Cs2LiRhF6 (space group P-3m1) by r2SCAN+D3(BJ) → low-frequency dielectric constant 7.0
Ga$_3$BP$_4$ (space group R3m), -2% uniaxial strain along [0001] by PBEsol (remark: doubtful) → low-frequency dielectric constant 12.1
cesium sodium indium bromide Cs$_2$NaInBr$_6$ (space group Fm$\bar{3}$m) by r2SCAN+D3(BJ)-ATM → low-frequency dielectric constant 7.8
AgBi3O6 (space group P2/m) by PBEsol (remark: doubtful) → low-frequency dielectric constant 40.4
BeZn$_4$Se$_4$Te (space group Cm) by r²SCAN → low-frequency dielectric constant 9.6
ordered Cd$_{0.8}$Zn$_{0.2}$S$_{0.6}$Se$_{0.4}$ (space group Imm2) by PBEsol (remark: doubtful) → low-frequency dielectric constant 10.6
ordered Mg$_{0.25}$Cd$_{0.75}$S (space group Pmm2) by PBEsol → low-frequency dielectric constant 8.8
beryllium magnesium zinc telluride BeMg$_2$Zn$_2$Te$_5$ (space group R3m), +1.2% uniaxial strain along [1-100] by r²SCAN → low-frequency dielectric constant 9.1
Mg$_2$GeSe$_4$ (space group I$\bar{4}$2m) by PBEsol → low-frequency dielectric constant 8.3
monoclinic HfO$_2$, +1.5% shear strain between [100] and [010] by r²SCAN → low-frequency dielectric constant 17.7 [experimental value: unstrained HfO2 (monoclinic, P21/c): static permittivity = 17]
ordered Na$_{0.5}$Li$_{2.5}$H$_2$At (space group C222) by PBEsol (remark: doubtful: two programs disagree under PBEsol) → low-frequency dielectric constant 21.8
MgGeN$_2$ (space group R$\bar{3}$m) by PBEsol → low-frequency dielectric constant 21.8
copper zinc vanadium oxide CuZnVO$_4$ (space group Cmcm) by r2SCAN+D3(BJ) → low-frequency dielectric constant 16.2
barium scandium silver oxide Ba$_2$ScAgO$_4$ (space group P4/mmm) by LDA → low-frequency dielectric constant 19.3
potassium yttrium selenide KYSe$_2$ (space group P$\bar{3}$m1) by r2SCAN+D3(BJ) → low-frequency dielectric constant 11.1
InGaO$_3$ II, +2.25% shear strain between [0001] and [11-20] by r²SCAN → low-frequency dielectric constant 11.8
triclinic BeCdGeS3O (space group P1), ε_biax = -1% in the (010) plane by r²SCAN → low-frequency dielectric constant 9.4
potassium gold iodide K$_5$AuI$_4$ (space group C2/m) by r²SCAN → low-frequency dielectric constant 5.3
rubidium sodium scandium selenide RbNa$_2$Sc$_3$Se$_6$ (space group Cm) by PBEsol → low-frequency dielectric constant 17.9
KAlSeTe (space group I212121), +1.2% uniaxial strain along [010] by r²SCAN → low-frequency dielectric constant 8.8
Sr2CaS3 (space group P-3m1) by r²SCAN → low-frequency dielectric constant 10.7
lanthanum silver oxide La$_3$AgO$_6$ (space group P2/m) by PBEsol (remark: doubtful) → low-frequency dielectric constant 19.4
cesium lanthanum lutetium sulfide Cs$_3$LaLu$_2$S$_6$ (space group Cm) by r²SCAN → low-frequency dielectric constant 12.0
Mg2CuInSe4 (space group I-42m) by PBEsol (remark: doubtful) → low-frequency dielectric constant 10.4
ordered Mg$_{0.25}$Zn$_{0.75}$Te (space group P$\bar{4}$3m) by r2SCAN+D4 → low-frequency dielectric constant 9.6
KNaYScSe$_4$ (space group P2/m) by PBEsol → low-frequency dielectric constant 17.9
Li$_4$NI (space group R$\bar{3}$m) by PBEsol → low-frequency dielectric constant 11.9
Mg2Zn3CdO6 (space group P1) by PBEsol (remark: doubtful) → low-frequency dielectric constant 8.8
ordered Cs$_{1.5}$Rb$_{0.5}$CuP (space group Pm), -3.6% biaxial strain in the (100) plane by PBEsol (remark: doubtful) → low-frequency dielectric constant 13.4
barium strontium sulfide Ba$_2$SrS$_3$ (space group P$\bar{3}$m1) by LDA → low-frequency dielectric constant 13.3
CsLiGeF$_6$ (space group P312), on the lattice of RbLiGeF6 by r²SCAN → low-frequency dielectric constant 4.9
potassium copper hydride KCuH$_2$ (space group C2/m) by PBEsol → low-frequency dielectric constant 9.7